beta-silicon nitride, vacancy–oxygen defect pair (V_{N}–O_{N}), charge +1, spin 1/2, on the N site with 3 Si at a mean 1.73 Å and the N site with 3 Si at a mean 1.74 Å, about Cs symmetry, nucleus: N with 3 Si at 1.75 to 1.77 Å, 3.89 Å from the atom with the most spin; r2SCAN on HSE06 geometries (remark: this charge is never the stable one; in a test radical the isotropic part was over 25% off the all-electron value); isotropic ¹⁴N hyperfine coupling a 2.30 MHz; axial ¹⁴N hyperfine coupling b (A∥ = a + 2b) 0.26 MHz
gallium nitride, hydrogen–phosphorus defect pair (H_{i}–P_{N}), charge 0, spin 1/2, about Cs symmetry, nucleus: N with 4 Ga at 1.94 to 1.96 Å, 4.93 Å from the atom with the most spin; r2SCAN on HSE06 geometries (remark: this charge is never the stable one; in a test radical the isotropic part was over 25% off the all-electron value); isotropic ¹⁴N hyperfine coupling a 16.2 MHz; axial ¹⁴N hyperfine coupling b (A∥ = a + 2b) 2.01 MHz
sinoite (disilicon dinitride oxide), oxygen monovacancy, charge -1, spin 1/2, about C1 symmetry, nucleus: N with 3 Si at 1.72 to 1.79 Å, 1.79 Å from the atom with the most spin; HSE06 hybrid DFT; isotropic ¹⁴N hyperfine coupling a 17.8 MHz; axial ¹⁴N hyperfine coupling b (A∥ = a + 2b) 0.65 MHz; quadrupole coupling eQVzz/h of ¹⁴N -2.26 MHz; field-gradient asymmetry η 0.24; net spin on the atom (in its Voronoi cell) 0.028 electrons; net s spin on the atom (in its PAW sphere) 0.005 electrons
aluminum nitride, antisite nitrogen on the aluminum sublattice, charge +1, spin 1/2, about Cs symmetry, nucleus: N with 3 N at 1.44 to 1.45 Å, part of the defect and with the most spin; PBEsol on HSE06 geometries; isotropic ¹⁴N hyperfine coupling a 78.0 MHz; axial ¹⁴N hyperfine coupling b (A∥ = a + 2b) 28.2 MHz; quadrupole coupling eQVzz/h of ¹⁴N -5.16 MHz; net spin on the atom (in its Voronoi cell) 0.450 electrons
4H-silicon carbide, nitrogen at an interstitial site, 4H polytype, charge +2, spin 1/2, about Cs symmetry, nucleus: N with 1 C at 1.27 Å and 2 Si at 1.84 Å, part of the defect and with the most spin; PBEsol on HSE06 geometries; isotropic ¹⁴N hyperfine coupling a 10.7 MHz; axial ¹⁴N hyperfine coupling b (A∥ = a + 2b) 21.6 MHz; quadrupole coupling eQVzz/h of ¹⁴N 1.98 MHz; net spin on the atom (in its Voronoi cell) 0.387 electrons
β-Ga2O3 (C2/m), interstitial N, charge 0, spin 1/2, about C1 symmetry, nucleus: N with 1 O at 1.32 Å and 2 Ga at 1.89 to 1.94 Å, part of the defect and with the most spin; HSE06 hybrid DFT; isotropic ¹⁴N hyperfine coupling a 30.4 MHz; axial ¹⁴N hyperfine coupling b (A∥ = a + 2b) 35.7 MHz; quadrupole coupling eQVzz/h of ¹⁴N -4.21 MHz; field-gradient asymmetry η 0.83; net spin on the atom (in its Voronoi cell) 0.670 electrons; net s spin on the atom (in its PAW sphere) 0.019 electrons